DFT results

An In atom (neighbours O at 2.16, 2.19, 2.21, 2.21, 2.23 and 2.32 Å; nearest metal Zn at 3.04 Å) in low-density a-InGaZnO<sub>4</sub> (ρ = 5.53 g/cm³) (defect-free quenched configuration #2) was studied in HSE06 ΔSCF on r2SCAN geometries (remark: not checked against measurements; a learned potential made the glass), where its core-level In 3d binding-energy shift (relative to its element's mean in the defect-free film) equals 0.18 eV.